First-principles data

compound, system, theory, result
α-cristobalite SiO2 cut along the (101) plane and hydroxylated to 4.9 Q³ Si–OH groups per nm², "etch step (*O)3SiH + HF(g) + H2O(g) → (*O)2SiHF + *OH + H2O(g) (HF breaking the Si-O back bond, with H2O as the proton's relay), supercell cross-section 1.63 nm²", r2SCAN+rVV10, length of the newly formed Si–F bond in the product 1.59 angstrom; length of the newly formed O–H bond in the product 0.96 angstrom
Si(111) terminated with one H per outermost Si atom, "etch step (*Si)3SiF + F(g) → (*Si)2SiF2 + *Si• (F• breaking the Si-Si back bond), 1.15 nm^2 surface supercell", r2SCAN+rVV10, length of the newly formed Si-F bond in the product 1.61 angstrom